Simulation summary

Formula  Symmetry  Case  Theory  net unpaired spin inside the atomic Voronoi polyhedron [electrons]
HZO (HfZrO<sub>4</sub>)  Pc  W<sub>Hf</sub>-Va<sub>Hf</sub> associate, polar orthorhombic phase, Hf and Zr in alternate (001) planes, charge -3, spin 1/2, about C1 symmetry, nucleus: W with 7 O at 1.82 to 2.32 Å, part of the defect and with the most spin  DD-PBE0 on HSE06 geometries  0.731
monoclinic HfO2  P21/c  Ba on Hf's site next to N on O's site, charge +2, spin 1/2, on the O site with 3 Hf at a mean 2.08 Å, about C1 symmetry, nucleus: Hf with 6 O at 2.00 to 2.22 Å, 3.26 Å from the atom with the most spin  PBEsol on HSE06 geometries  0.008
4H-silicon carbide  -  defect pair of a vanadium dopant on a Si site and a vacant C site, 4H polytype, charge +2, spin 1/2, on the hexagonal site of C and the quasi-cubic site of Si, about Cs symmetry, nucleus: V with 3 C at 1.93 to 2.06 Å, part of the defect and with the most spin  PBEsol on HSE06 geometries  0.839